DFT results

formula; space group; method; average Na-site bond length (4 nearest neighbors) [Å]
NaCd2InS4; Cm; r²SCAN; 2.649
Na2CdGeSe3Te; Cm; r²SCAN; 2.985